Calculated properties

According to EAM (force field), Ag5 Cu2 in No. 139 has a Voigt–Reuss–Hill shear modulus of 32.07 GPa, a Young's modulus E in the Hill approximation of 87.77 GPa, a c11 of 156.0 GPa, a c12 of 73.96 GPa, a c13 of 103.1 GPa and a c33 of 129.2 GPa.

According to PET-OMat-S (machine-learned potential), C2 Lu1 in No. 15 (lattice parameters set to GdC₂ values) has a Voigt–Reuss–Hill shear modulus of 17.33 GPa, a Young's modulus E in the Hill approximation of 46.07 GPa, a Hill-averaged Poisson ratio of 0.329, a longitudinal wave velocity of the polycrystalline aggregate of 3.019 km/s, a polycrystalline shear wave velocity of 1.523 km/s and a θ_D from elastic constants of 207.3 K.

According to MACE-MPA-0 (machine-learned potential), Al2Se3 in I41md has a Voigt–Reuss–Hill shear modulus of 11.90 GPa, a Young's modulus E in the Hill approximation of 30.92 GPa, a c11 of 58.64 GPa, a c12 of 14.50 GPa, a c13 of 11.49 GPa and a c33 of 42.41 GPa.

At the PET-OMat-S (machine-learned potential) level, Cd1 Cs2 H1 Sb1 in No. 11 shows a Voigt–Reuss–Hill shear modulus of 5.70 GPa, a Young's modulus E in the Hill approximation of 14.63 GPa, a Hill-averaged Poisson ratio of 0.283, a longitudinal wave velocity of the polycrystalline aggregate of 2.141 km/s, a polycrystalline shear wave velocity of 1.177 km/s and a θ_D from elastic constants of 113.8 K.

At the WC level, LiBC4N4 in P-43m shows a Voigt–Reuss–Hill shear modulus of 5.40 GPa, a Young's modulus E in the Hill approximation of 15.25 GPa, a c11 of 32.71 GPa, a c12 of 27.42 GPa and a c44 of 8.67 GPa.

According to GFN1-xTB (tight binding), ordered Si₀.₅Sn₀.₅ in No. 156 has a Voigt–Reuss–Hill shear modulus of 23.83 GPa, a Young's modulus E in the Hill approximation of 63.03 GPa, a c11 of 96.57 GPa, a c12 of 49.11 GPa, a c13 of 36.79 GPa and a c33 of 94.96 GPa.

At the PET-MAD-S 1.6 (machine-learned potential) level, Ba4 Hf3 Se10 in No. 139 shows a Voigt–Reuss–Hill shear modulus of 27.50 GPa, a Young's modulus E in the Hill approximation of 70.93 GPa, a c11 of 113.5 GPa, a c12 of 27.12 GPa, a c13 of 30.68 GPa and a c33 of 102.2 GPa.

According to r²SCAN, La1 O6 Sr2 Ta1 in No. 148 has a Voigt–Reuss–Hill shear modulus of 47.12 GPa, a Young's modulus E in the Hill approximation of 126.2 GPa, a c11 of 233.0 GPa, a c12 of 114.2 GPa and a c13 of 76.41 GPa.

At the PET-OMat-S (machine-learned potential) level, Al1 Hf2 Mg1 Ni4 in No. 162 shows a Voigt–Reuss–Hill shear modulus of 53.59 GPa, a Young's modulus E in the Hill approximation of 142.3 GPa, a frequency of the highest optical mode at Γ in the computed cell of 348.2 cm-1, an energy relative to the ordered P3̄m1 structure of -2.195 meV per atom, a Hill-averaged Poisson ratio of 0.327 and a longitudinal wave velocity of the polycrystalline aggregate of 4.814 km/s.

At the r²SCAN level, Ge1 Ni1 O3 in No. 155 shows a Voigt–Reuss–Hill shear modulus of 111.0 GPa, a Young's modulus E in the Hill approximation of 286.1 GPa, a c11 of 383.9 GPa, a c12 of 165.7 GPa, a c13 of 139.5 GPa and a c33 of 380.3 GPa.

According to PBEsol, Cd2 Hg1 S1 Se2 in No. 44 has a Voigt–Reuss–Hill shear modulus of 15.35 GPa, a Young's modulus E in the Hill approximation of 42.11 GPa, a Hill-averaged Poisson ratio of 0.371, a longitudinal wave velocity of the polycrystalline aggregate of 3.460 km/s, a polycrystalline shear wave velocity of 1.565 km/s and a θ_D from elastic constants of 174.8 K.

At the PET-OMAD-S (machine-learned potential) level, Cd1 Cl6 Cs1 In1 in No. 149 shows a Voigt–Reuss–Hill shear modulus of 5.83 GPa, a Young's modulus E in the Hill approximation of 15.59 GPa, a c11 of 30.38 GPa, a c12 of 15.80 GPa, a c13 of 11.12 GPa and a c33 of 16.24 GPa.

At the PET-OMat-S+D3(BJ) (machine-learned potential) level, ordered YSc₀.₅Ga₀.₅N₂ in No. 12 shows a Voigt–Reuss–Hill shear modulus of 91.46 GPa, a Young's modulus E in the Hill approximation of 233.7 GPa, a Hill-averaged Poisson ratio of 0.277, a longitudinal wave velocity of the polycrystalline aggregate of 7.151 km/s, a polycrystalline shear wave velocity of 3.969 km/s and a θ_D from elastic constants of 567.7 K.

At the SevenNet-0 (machine-learned potential) level, Al1 B3 N1 P3 in No. 38 shows a Voigt–Reuss–Hill shear modulus of 49.94 GPa, a Young's modulus E in the Hill approximation of 134.1 GPa, a Hill-averaged Poisson ratio of 0.342, an empirical-model Hv of 7.542 GPa, a longitudinal wave velocity of the polycrystalline aggregate of 8.308 km/s and a polycrystalline shear wave velocity of 4.067 km/s.

At the SevenNet-l3i5+D3(BJ) (machine-learned potential) level, SbICl6 in P-421m shows a Voigt–Reuss–Hill shear modulus of 2.19 GPa, a Young's modulus E in the Hill approximation of 5.98 GPa, a c11 of 8.18 GPa, a c12 of 5.23 GPa, a c13 of 6.12 GPa and a c33 of 18.97 GPa.

At the PET-OMat-S (machine-learned potential) level, Al1 In5 P5 Sb1 in No. 156 shows a Voigt–Reuss–Hill shear modulus of 27.54 GPa, a Young's modulus E in the Hill approximation of 70.82 GPa, a c11 of 93.51 GPa, a c12 of 35.83 GPa, a c13 of 31.85 GPa and a c33 of 110.8 GPa.

At the SevenNet-l3i5 (machine-learned potential) level, In1 La1 Ni2 in No. 166 shows a Voigt–Reuss–Hill shear modulus of 27.46 GPa, a Young's modulus E in the Hill approximation of 74.10 GPa, a ΔE (vs. Pmma phase) of 57.54 meV per atom, a Hill-averaged Poisson ratio of 0.349, a longitudinal wave velocity of the polycrystalline aggregate of 3.933 km/s and a polycrystalline shear wave velocity of 1.892 km/s.

According to PET-OMat-S (machine-learned potential), Co1 Ir2 Ni1 Si2 in No. 156 has a Voigt–Reuss–Hill shear modulus of 48.44 GPa, a Young's modulus E in the Hill approximation of 136.1 GPa, a c11 of 324.9 GPa, a c12 of 271.2 GPa, a c13 of 165.8 GPa and a c33 of 313.7 GPa.

According to PET-MAD-S 1.6 (machine-learned potential), F1 Li1 Se1 Sr1 in No. 129 has a Voigt–Reuss–Hill shear modulus of 26.22 GPa, a Young's modulus E in the Hill approximation of 65.95 GPa, a c11 of 101.3 GPa, a c12 of 16.79 GPa, a c13 of 33.57 GPa and a c33 of 50.80 GPa.

According to SevenNet-l3i5 (machine-learned potential), LiNa2F4 in Fd-3m has a Voigt–Reuss–Hill shear modulus of 6.49 GPa, a Young's modulus E in the Hill approximation of 18.32 GPa, a c11 of 45.93 GPa, a c12 of 29.26 GPa, a c44 of 5.48 GPa and a Hill-averaged Poisson ratio of 0.412.

At the PBEsol level, LiInGeS4 in I-4 shows a Voigt–Reuss–Hill shear modulus of 12.77 GPa, a Young's modulus E in the Hill approximation of 33.13 GPa, a c11 of 40.59 GPa, a c12 of 13.28 GPa and a c13 of 25.46 GPa.

At the PET-OMat-S (machine-learned potential) level, Cd2 Mg1 S1 Se2 in No. 36 shows a Voigt–Reuss–Hill shear modulus of 16.00 GPa, a Young's modulus E in the Hill approximation of 43.12 GPa, a Hill-averaged Poisson ratio of 0.348, a longitudinal wave velocity of the polycrystalline aggregate of 3.938 km/s, a polycrystalline shear wave velocity of 1.903 km/s and a θ_D from elastic constants of 210.9 K.

According to PET-MAD-S 1.6+D3(BJ) (machine-learned potential), ordered Mg₀.₂₅Zn₀.₇₅Se in No. 215 has a Voigt–Reuss–Hill shear modulus of 26.22 GPa, a Young's modulus E in the Hill approximation of 68.59 GPa, a c11 of 81.30 GPa, a c12 of 48.52 GPa, a c44 of 35.94 GPa and a Hill-averaged Poisson ratio of 0.308.

According to LDA+U, C4 Cl3 Co1 O4 Pb1 in No. 146 has a Voigt–Reuss–Hill shear modulus of 5.47 GPa, a Young's modulus E in the Hill approximation of 14.71 GPa, a c11 of 22.88 GPa, a c12 of 12.47 GPa and a c13 of 10.05 GPa.